Calculated properties

Compound & Symmetry & System & Method & Remark & Result \\
\hline
Bi7Cs3Se12 (100) & #8 & - & r²SCAN & - & surface energy σ 0.3 J/m^2 \\
Ba3N4W & #61 & - & r²SCAN & - & bulk modulus K 49 GPa \\
ZnInGaO4 & R3m & neutral O vacancy & r²SCAN & - & M_tot(with vacancy) − M_tot(pristine) 0.00 μB \\
Heusler Ru2MnGa & Fm-3m & - & r²SCAN & - & crystal density 10.26 g cm⁻³; formation energy with respect to competing phases -73 meV per atom; E_coh 4.99 eV/atom; total DOS at the Fermi energy 0.43 per eV per atom \\
BaCu2GeTe4 (010) & #40 & - & r2SCAN+rVV10 & - & surface energy σ 0.5 J/m^2 \\
Ag2HgSe3SnTe & #8 & - & r2SCAN+rVV10 & - & modulus of elasticity in shear 12 GPa; modulus of elasticity in tension 32 GPa \\
Ga7Gd24InO48 (11-1) & #8 & - & r²SCAN & may be polar & surface energy σ 1.3 J/m^2 \\
BaCu3O4 (131) & #65 & - & r²SCAN & - & surface energy σ 0.8 J/m^2 \\